* BiSb$_{3}$Se$_{6}$ (#160), +2.25% shear strain between [1-100] and [0001]: PET-OMat-S+D3(BJ) (machine-learned potential) strain energy per atom 1.002 meV per atom, shear stress component 0.565 GPa
* Al$_{2}$NP (#156), -4.5% biaxial strain in the (0001) plane, other dimensions held: PET-OMat-S (machine-learned potential) strain energy per atom 48.71 meV per atom, mean in-plane normal stress in the tension-positive convention -12.59 GPa
* Ruddlesden-Popper Ba2ZrO4 (I4/mmm), -3% uniaxial strain along [110]: rigid-ion Morse (force field) strain energy per atom 8.652 meV per atom, applied uniaxial stress (σ > 0 for tension) -5.483 GPa
* Ga$_{3}$AlSb$_{3}$As (#38), +2.4% biaxial strain in the (001) plane, other dimensions held: CHGNet 0.3.0 (machine-learned potential) strain energy per atom 7.985 meV per atom, mean in-plane normal stress in the tension-positive convention 1.804 GPa